{"compound": "a-InGaZnO₄ at a low density of 4.75 g/cm³", "system": "O atom (bonded to 1 In and 3 Zn at 1.83 to 2.43 Å), pristine, quenched model 6", "method": "r²SCAN", "remark": "such values missed their lab check; a learned potential made the glass", "nuclear quadrupole coupling constant C_Q of ¹⁷O [MHz]": -3.52, "quadrupolar asymmetry": 0.63}
{"compound": "magnesium-doped ZrO₂, antipolar orthorhombic phase (Pbca), 3.12% of cation sites doped, 1.56% of oxygen sites vacant as compensation", "system": "fully relaxed, single Zr₃₁MgO₆₃ SQS", "method": "LDA", "remark": "not checked against measurements", "min(a_pc, b_pc, c_pc) [angstrom]": 4.985, "intermediate pseudocubic lattice parameter [angstrom]": 5.042, "longest pseudocubic axis [angstrom]": 5.202}
{"compound": "monoclinic ordered Hf₀.₅Zr₀.₅O₂", "space_group": "Pc, No. 7", "system": "Fᵢ migration, an ordered alloy, path: the lowest for long-range travel along one line, charge -1", "method": "HSE06", "remark": "a rival form or path lies close; not checked against measurements", "lowest principal component of the activation elastic dipole tensor, transition state minus the orientation average of the ground state (positive if the crystal expands) [eV]": -10.8, "intermediate principal value of the saddle-point elastic dipole tensor relative to the orientation-averaged ground state (positive = expansive) [eV]": 0.5, "highest principal value of the activation elastic dipole tensor (saddle point minus orientation-averaged ground state, positive for expansion) [eV]": 10.2}
{"compound": "an O vacancy in amorphous In-Ga-Zn oxide (In:Ga:Zn = 4:1:1)", "system": "174-atom sample no. 6", "method": "HISS", "remark": "a learned potential made the glass; not checked against measurements", "(+2/0) charge transition level below the conduction band minimum, between the most stable site of each charge state [eV]": -0.25}
{"compound": "perovskite NaTaO3", "system": "stress-free, space group Pnma, pseudocubic axes a ≤ b ≤ c, single domain at 0 K and fixed strain", "method": "PBEsol", "remark": "the same calculation in r2SCAN+rVV10 missed its lab check; the soft mode is very sensitive to the pseudopotentials", "smallest principal value of the zero-frequency dielectric tensor": 145, "middle principal value of the diagonalised static permittivity tensor": 165, "static dielectric constant κ along the highest-permittivity principal axis": 200}
{"compound": "gas-phase dissociative ionization e⁻ + Nb(NtBu)(NEt2)2 → Nb(NtBu)(NEt2)⁺ (rearranged) + NEt2 + 2 e⁻", "method": "PBE0-D3(BJ)//ωB97X-D3(BJ)", "remark": "not checked against measurements", "thermochemical threshold E_th(0 K) [eV]": 9.06}
{"compound": "cubic TaN", "space_group": "Fm3̄m, No. 225", "system": "randomly located tantalum vacancy defects (V_Ta), 2.9 defects per 100 lattice sites, i.e. 6% of the Ta sublattice", "method": "PBEsol", "remark": "the perfect host distorts too", "N(E_F) [states/(eV atom)]": 0.31}
{"compound": "excess chlorine atom in a-Ta₄N₅", "system": "in one cell, at the highest saddle of the easiest endless path, with nearby atoms Ta 2.47, N 2.53, N 2.55, Ta 2.55, N 2.58, Ta 2.60, Ta 2.78, N 2.81, Ta 2.81, Ta 2.96 Å away, without zero-point energy", "method": "RPBE on rescaled r²SCAN geometries", "remark": "not checked against measurements; an unconverged hop may be higher; for H in metallic glasses such barriers are mostly above the measured ones; a learned potential made the glass", "activation energy for permeation per atom relative to Cl₂ gas [eV]": 3.23}
{"compound": "amorphous Ga-Zn-O with Ga:Zn = 1:5", "system": "Zn atom (bonded to 3 O and 1 H; to 4 O without the defect; 1.84 Å from the defect) at an O vacancy holding one H (charge -1; as H on metal; the missing O was bonded to 4 Zn; nearest metals Zn at 1.8 Å, Zn at 1.8 Å, Zn at 2.2 Å, Zn at 2.7 Å and Zn at 3.3 Å)", "method": "LAK on r²SCAN geometries", "remark": "such values missed their lab check; a learned potential made the glass; metals trap two of the electrons, and in HSE06 such forms are almost never as stable as charge +1", "zinc-67 quadrupolar coupling C_Q [MHz]": 16.6}
{"compound": "RuCp2 adsorbed on bare MgO(100)", "system": "coverage 0.71 per nm², intact", "method": "r²SCAN+rVV10", "net atoms-in-molecules (Bader) charge on the adsorbate [e]": -0.07, "adsorption-induced vacuum level shift [eV]": -0.02}
{"compound": "dissociation of gaseous OsI into Os and I atoms", "method": "B2GP-PLYP-D3(BJ)//ωB97X-D3(BJ)", "remark": "not checked against measurements", "bond dissociation energy at 0 K [eV]": 2.41}
{"compound": "Cu(111) with one in four surface atoms substituted by Cr", "method": "r²SCAN+rVV10", "remark": "the added element's arrangement is assumed", "E_vac − E_F [eV]": 4.7}
{"compound": "aqueous cleavage of the Zn-O bond of Zn(OH)(H2O)2-OZn(OH)(H2O)2 (a cluster model of an oxide of In, Ga, Zn or Sn, such as IGZO or ITO) by HF2⁻ with NH4⁺", "system": "explicit solvation by 3 extra waters, 1 molar etchant in preassociated form, bond from metal to entering group formed first", "method": "PBE0-D3(BJ)/SMD//B3LYP-D4", "remark": "this method missed its lab check; includes the metal's uptake of water; the metal may hold too few waters; forms with a further bridge, which can be much lower, were left out", "Gibbs free energy of the reactant complex relative to the separated reactants at 25 °C [kJ/mol]": -42.0, "Gibbs energy of activation Δ‡G for TS1 measured from the isolated reactants (formation of the Zn-F bond, 25 °C) [kJ/mol]": -21.1, "relative free energy of the pre-cleavage intermediate carrying a new non-aqua ligand on the metal (25 °C, sum of isolated reactants set to zero) [kJ/mol]": -49.0, "free energy of the second transition state (Zn–O bond breaking) relative to the isolated reactants at 25 °C [kJ/mol]": -10.4, "Gibbs free energy of the product complex relative to the separated reactants at 25 °C [kJ/mol]": -29.6}
{"compound": "aqueous Si-O scission with OH⁻ as the etching species (SiF₃-OSi(OH)₂F cluster for SiO₂)", "system": "1 M etchant, 3 more waters treated explicitly, associative channel", "method": "ωB97M-V/SMD//B3LYP-D4", "remark": "this method missed its lab check", "E_elec(RC) rel. to isolated reactants [kJ/mol]": -118.1, "relative electronic energy of the first intermediate (adduct, separated reactants = 0) [kJ/mol]": -132.6, "electronic energy of the second saddle point (2 H transferred) relative to the separated-reactant asymptote [kJ/mol]": -119.4, "relative electronic energy of the second intermediate (adduct, separated reactants set to zero) [kJ/mol]": -183.4, "electronic energy of TS3 (Si–O bond formation) relative to separated reactants [kJ/mol]": -154.1, "electronic energy of the third intermediate (an adduct) with respect to the isolated reactants [kJ/mol]": -166.4}
{"compound": "SiH₂Br₂ on Si-terminated hexagonal MoSi₂(101̄1)", "method": "RPBE//rev-vdW-DF2", "remark": "the same calculation in rev-vdW-DF2 missed its lab check", "adsorption energy ΔE_ads (exothermic negative) [eV]": 0.21, "formation energy w.r.t. HBr(g) + SiH₄(g) + H₂(g) [eV]": -1.17}
{"compound": "Si₂H₆/Ir(111) with 3.1 acac nm⁻² preadsorbed", "system": "1.61 nm² cell, acac: acetylacetonate", "method": "RPBE//rev-vdW-DF2", "remark": "the same calculation in rev-vdW-DF2 missed its lab check on clean surfaces; it may split as it lands; the layer has a lower arrangement that the search missed; the search may have missed a lower arrangement of the layer", "adsorption energy ΔE_ads (exothermic negative) [eV]": 0.26}
{"compound": "OH on H-terminated Si(111), all top-layer Si dangling bonds capped by H", "system": "molecularly adsorbed at 0.87 per nm²", "method": "r²SCAN+rVV10", "remark": "a bond of the surface opens", "distortion energy of the surface on adsorption [eV]": 2.05, "E(adsorbate in adsorbed geometry) − E(relaxed free adsorbate) [eV]": 0.00, "adsorbate-slab interaction energy, excluding deformation energies [eV]": -4.16, "nonlocal correlation contribution to the adsorption energy (dispersion) [eV]": -0.08, "change in zero-point energy upon adsorption [eV]": 0.13, "maximum adsorbate vibrational wavenumber (harmonic approximation) [cm⁻¹]": 3824}
{"compound": "O dangling bond (backed by one Si) near the interface of SiO2 on the polar faces of 4H-SiC", "system": "3.3 Å into the amorphous SiO2 from interface 1, the Si face, (0001), of 4H-SiC against SiO2, total charge 0, reaction: O-H → bare O + H in a nearby bond", "method": "HSE06", "remark": "one path at one site in one model; the bonds that change differ from those named; not checked against measurements", "E_TS − E_IS [eV]": 2.81, "reverse energy barrier [eV]": 0.94, "ΔE_rxn [eV]": 1.87}
{"compound": "gaseous LaH(OMe)2", "system": "name: hydridodimethoxolanthanum", "method": "ωB97M-V without VV10//ωB97X-D3(BJ)", "permanent dipole moment (PDM) [D]": 4.27}
{"compound": "wurtzite AlN with Zn on 8.33% of the cation sites and Ti on 8.33% of the cation sites", "system": "(0001) film at +3% biaxial strain, one quasi-random Al40Zn4Ti4N48 cell", "method": "r²SCAN", "remark": "the same calculation in r2SCAN+rVV10 missed its lab check", "k_t² [%]": 17.8}
{"compound": "cubic Rh", "space_group": "Fm3̄m, No. 225", "system": "relaxed (111)[112̄] shear, constant hydrostatic P = 4 GPa, stress and strain measured from the pressurized state", "method": "RPBE", "Cauchy shear stress at 15.3% shear strain [GPa]": 11.9, "Cauchy shear stress at 17.5% shear strain [GPa]": 11.6, "Cauchy shear stress at 21% shear strain [GPa]": 9.90}
{"compound": "acetylacetone (enol) adsorbed on hydroxylated β-Ga2O3(010), with 5.8 terminal OH and 5.8 bridging OH per nm²", "system": "molecularly adsorbed at 0.73 per nm²", "method": "rev-vdW-DF2//r²SCAN+rVV10", "remark": "not checked against measurements; at best metastable, as a reacted form is lower in r2SCAN+rVV10", "adsorbate binding energy E_b (more negative = stronger binding) [eV]": -0.88}
{"compound": "bare GaN(10-10)", "system": "Cl atom (in Cl2MoO2; bonded to Mo) of reacted MoO2Cl2 (split into ClMoO2 (on Ga and N) and Cl (on Ga)), coverage 1.01 per nm²", "method": "HSE06 ΔSCF on r²SCAN+rVV10 geometries", "remark": "its lab check passed, but had no case like this; other products may be lower; less sure, as electrons probably drifted into a level that the hole pulls down", "Cl 2p3/2 binding energy (referenced to the vacuum level of the adsorbate-free surface, calibrated to one measured line) [eV]": 204.19}
{"compound": "clean (0001) surface of ruthenium", "system": "band of the Al-Cl stretch of Cl bonded to Al and Ru (one mode per cell) at the reacting site after the step AlCl3 → AlCl2* + Cl*, supercell cross-section 1.0 nm²", "method": "PBEsol", "remark": "not checked against measurements; the product may have lower forms", "infrared intensity I_⊥ (per cell, field perpendicular to the surface plane) [km/mol]": 4.0}
{"compound": "amorphous In-Ga-Zn-O (In:Ga:Zn = 2:3:1)", "system": "O atom (bonded to 1 In and 2 Ga at 1.82 to 2.18 Å), pristine, quenched model 2", "method": "r²SCAN", "remark": "such values missed their lab check; a learned potential made the glass", "nuclear quadrupole coupling constant C_Q of ¹⁷O [MHz]": 5.09, "quadrupolar asymmetry": 0.37}
{"compound": "surface reaction H₂* + F* → HF* + H* on the Al/Ir-terminated IrAl(110) surface", "method": "optB88-vdW//rev-vdW-DF2", "remark": "not checked against measurements", "surface reaction energy ΔE, each adsorbate in its own cell [eV]": -0.01}
{"compound": "TiN(100) from a bare start, with 5.6 N per nm² substituted, each by 3 Cl", "system": "0.71 nm^2 surface supercell", "method": "r²SCAN+rVV10", "remark": "a rebuilt layer, which a real surface needn't reach", "mean QTAIM (Bader) atomic charge in the starting surface, surface Ti subsequently bonded to 1 added Cl [e]": 1.79, "Q_Bader (mean, after modification) of surface Ti bonded to 1 added Cl [e]": 1.75, "mean Ti–N back-bond length before modification, for back bonds that stay intact, surface Ti bonded to 1 of the added Cl [angstrom]": 2.105, "mean Ti–N back-bond length after modification, intact back bonds of surface Ti bonded to 1 added Cl [angstrom]": 2.089}
{"compound": "Zn₂SiO₄ glass", "system": "reaction Zn-O + H2O → Zn-OH + H-O of one molecule with one Zn-O bond, at one 2.09 Å bond picked for a low product, with the attacked Zn bonded to 4 O, and the leaving O to 1 Si and 2 Zn at angles of 97° and 137° to the bond", "method": "r²SCAN+rVV10", "remark": "a learned potential made the glass; rough, as the saddle's unstable mode wasn't resolved; a higher saddle may lie on the way", "ΔE_ZPE at the TS (vs. free gas + empty glass) [eV]": 0.05}
{"compound": "F⁻ + CH₃CHF⁺ ion-pair channel of gas-phase CH₃CHF₂ under electron impact", "system": "parent molecule: 1,1-difluoroethane", "method": "ωB97M-V//ωB97X-D3(BJ)", "remark": "not checked against measurements", "thermochemical threshold E_th(0 K) [eV]": 9.61}
{"compound": "amorphous In-Ga-Zn oxide (In:Ga:Zn = 3:2:1)", "system": "O atom (bonded to 2 In, 1 Ga and 1 Zn at 1.78 to 2.47 Å), defect-free, quenched sample 2", "method": "r²SCAN", "remark": "such values missed their lab check; a learned potential made the glass", "nuclear quadrupole coupling constant C_Q of ¹⁷O [MHz]": 4.42, "quadrupolar asymmetry": 0.85}
{"compound": "amorphous HfO₂ with 6.7 OH/nm²", "system": "tetrakis(dimethylamido)hafnium adsorbed on a full inhibitor layer of hexanethiol (bound by HexSH + OH* → C6H13S* + H2O; 4.2 per nm²), A = 1.19 nm², P = 10 Pa", "method": "transition-state theory on optB88-vdW//r²SCAN+rVV10", "remark": "not checked against measurements; one patch of a glass that a learned potential made; with estimated vibrations", "log10 of the equilibrium site occupancy (fraction of sites) by the intact molecule at 250 °C, neglecting reactions": -6.3}
{"compound": "free-standing (01-11) film of 6 cation layers cut from hexagonal (P-3m1) La2O3", "system": "indexing cell 3.9 × 3.9 × 6.1 Å, surface cell 2×1, H₂O coverage per face: 5 per 55 Å²", "method": "r²SCAN+rVV10", "remark": "not checked against measurements", "energy relative to the bulk hexagonal (P-3m1) phase and free H2O at 0 K [meV per cation]": -227.1}